1. bare Ru(0001), C atom (bonded to H, 2 C and Co; C-C 1.42 to 1.43 Å, C-Co 2.09 Å; one of 5 alike) of intact adsorbed CoCp2, coverage 0.99 per nm²: r2SCAN ΔSCF on r2SCAN+rVV10 geometries (remark: not checked against measurements; may be in another magnetic state; a charge-transfer final state, so the main line may lie higher) E_B(C 1s) + Φ(adsorbate-free surface) − E_B(C 1s of C bonded to 4 H in gas-phase CH₄) -1.60 eV, final-state (FS) term of the C 1s CLS (ref. C bound to 4 H in CH₄ gas, adsorbate-free surface WF added) -4.67 eV
2. unsupported ultrathin film of rutile-phase TiO₂ (P42/mnm) consisting of 6 cation planes parallel to (110), 2×1 cell, bare, doped with 1 La for Ti and 1 F for O per 38 Å² cell, dopants in the middle layers: one-shot HSE06 on r2SCAN+rVV10 orbitals and geometries (remark: not checked against measurements; the k-mesh can miss a band edge) ionization potential (IP) at the face with the higher vacuum level 8.45 eV, IP (surface with the lower vacuum level) 6.90 eV
3. zinc-blende-type AlN alloyed with B and La at cation fractions of 8.33% and 8.33%, respectively, stress-free, one quasi-random Al40B4La4N48 cell: r2SCAN+rVV10 effective number of nearest neighbors of Al 3.9, mean bond distance of Al to its bonded neighbours 1.899 angstrom, effective number of nearest neighbors of La 4.0, mean bond distance of La to its bonded neighbours 2.304 angstrom, effective number of nearest neighbors of B 3.1, mean bond distance of B to its bonded neighbours 1.565 angstrom
4. reaction SiHCl₃* → SiHCl₂* + Cl* on Ni/Si-terminated NiSi(111) precovered with 6.9 Cl per nm², 1.16 nm² cell: optB88-vdW//rev-vdW-DF2 (remark: the same calculation in rev-vdW-DF2 missed its lab check on clean surfaces' barriers; the layer rearranges into a higher form than its reference, and a lower one may exist; the clean surface was searched harder than the layer; it binds differently on the clean surface) transition-state energy relative to that on the clean surface, both referenced to the gas phase 1.28 eV
5. C substituting for O near the a-HfO₂/a-InGaZn₄O₇ interface, 6.2 Å into the amorphous InGaZn4O7 from interface 1: HSE (remark: one site in one model; shallow levels aren't counted; includes a wider rearrangement of the stack) stable charge state across the a-InGaZn₄O₇ band gap 6 e
6. zinc-blende SiGe, defect pair of Sn at the Ge position and H at an interstitial site, an ordered alloy, charge 0, spin 1/2, about C3v symmetry, nucleus: Ge with 4 Si at 2.39 to 2.41 Å and 1 H at 2.74 Å, 3.88 Å from the atom with the most spin, mean of 3 alike: HSE (remark: this charge is never the stable one; sensitive to the k-mesh) net spin within the atom's Voronoi cell 0.034 electrons, PAW-sphere s spin population of the atom 0.004 electrons, p-orbital spin population in the atom's PAW sphere 0.019 electrons, atomic d spin population ρ_d (PAW sphere) 0.001 electrons
7. a single W adatom at a B step (with a triangular microfacet) of Mg(0001): RPBE (remark: the adatom is metastable, as it's lower once it enters or rearranges the surface; functionals disagree on its spin) energy at the lower step edge relative to the terrace -1.014 eV
8. bare iridium (111) substrate, band of the antisymmetric C-H stretch of CH3 bonded to N (the 3rd highest in wavenumber of 3 such; 2 modes per cell) at the reacting site after the step Ti(NMe2)4 → Ti(NMe2)3* + NMe2*, 1.0 nm² cell: r2SCAN+rVV10 (remark: not checked against measurements; the product may have lower forms) IR intensity per cell with the field normal to the surface 0.2 km/mol
9. reaction [Rh(H₂O)₆]³⁺ + C₂O₄²⁻ ⇌ [Rh(C₂O₄)(H₂O)₄]⁺ + 2 H₂O in aqueous solution, ligand, in any protonation state: oxalate: ωB97M-V/C-PCM//B3LYP-D4 with no outer waters (remark: the same calculation in ωB97M-V/SMD missed its lab check) decadic logarithm of the complexation constant at 25 °C 42.7
10. amorphous Ga₂O₃, Ga atom (bonded to 4 O; to 5 O without the defect; 3.64 Å from the defect) at interstitial H (charge -1; as H on metal; nearest metals Ga at 1.6 Å, Ga at 2.5 Å, Ga at 3.0 Å, Ga at 3.2 Å and Ga at 3.3 Å): r²SCAN (remark: not checked against measurements; a learned potential made the glass; usually not the lowest form at this charge; includes a lasting rearrangement of the glass; without the cell's charged background, about 0.2 eV higher per unit of positive charge; with the core hole its sign may differ) initial-state ΔBE(Ga 1s) vs. the Ga mean in the defect-free film 0.70 eV, initial-state gallium 1s core-electron binding energy minus that of the same atom without the defect 0.33 eV
11. InGaZnO₄ (amorphous, low density, 4.75 g/cm³), In atom (neighbours O at 2.10, 2.11 and 2.19 Å; nearest metal Ga at 3.35 Å; 2.1 Å from the defect) with the most spin in its sphere at an O vacancy holding one H (charge 0; as H on metal; the missing O was bonded to 2 In and 1 Zn; nearest metals In at 2.1 Å, Zn at 2.2 Å, In at 2.4 Å, Ga at 3.1 Å and Ga at 3.8 Å): HSE06 on r2SCAN geometries (remark: a learned potential made the glass; it may ionize in a larger cell; this form is never the stable one in HSE06) integrated s spin density within the atom's PAW sphere 0.249 electrons, p-orbital spin population in the atom's PAW sphere 0.073 electrons, n_d↑ − n_d↓ in the atom's PAW sphere 0.002 electrons
12. non-crystalline Ga-Zn oxide of metal composition Ga:Zn = 2:1, O atom (bonded to 3 Ga; 3.31 Å from the defect) at an O vacancy holding two H (charge 0; as two H on metals; the missing O was bonded to 2 Ga and 2 Zn; nearest metals Ga at 2.2 Å, Ga at 2.4 Å, Zn at 2.5 Å, Zn at 2.6 Å and Ga at 3.6 Å): r²SCAN (remark: not checked against measurements; a learned potential made the glass; with the core hole its sign may differ) initial-state ΔBE(O 1s) vs. the O mean in the defect-free film 0.15 eV, initial-state oxygen 1s core-electron binding energy minus that of the same atom without the defect -0.92 eV
13. alpha-Al2O3 (R-3c), Pt on Al's site, net spin 1 μB at charge 0 and 2 μB at charge -1: HSE ε(0/−) − E_v 4.76 eV, E_c − ε(0/−) 3.35 eV
14. 3C-SiC(001)-2x1, H-covered except at the site, reaction Cl* + H* → HCl(g) (recombinative desorption) at the two atoms of one dimer (Si-Cl and Si-H), 1.52 nm² cell: RPBE//r2SCAN+rVV10 (remark: not checked against measurements) ΔE to the non-interacting products (reaction energy) 3.16 eV
15. a-In₂O₃, reaction In-O + H2S → In-SH + H-O of one molecule with one In-O bond, at one 2.32 Å bond picked for a low product, with the attacked In bonded to 5 O, and the leaving O to 4 In at angles of 90°, 105° and 135° to the bond: r2SCAN+rVV10 (remark: this method missed its lab check on reaction energies; a learned potential made the glass; other bonds change too; the search is unsure in glasses with a metal; the molecule falls apart with no barrier; includes a lasting rearrangement of the glass) net reaction energy E_rxn (reference: molecule in vacuum and empty glass matrix, negative values favorable) 0.82 eV
16. Zn at the Ir/TaN coincidence phase boundary, (111) plane of Ir against the Ta-terminated (0001) plane of WC-type TaN, one solute atom per 1.02 nm², matched at 16:13 surface cells, rotated by 13.9°, TaN strained by 2.7% and 2.7%: r²SCAN (remark: this method missed its lab check; an idealized interface, with no sites tried inside the TaN; the host has moments that may be an artifact; the conductor would break within itself first) Rice-Wang strengthening energy per solute atom (positive = strengthening, negative = embrittling), solute remaining on the Ir surface -0.55 eV, segregation-induced change in ideal work of fracture per unit area, solute ending up on the Ir fracture surface -0.09 J m⁻²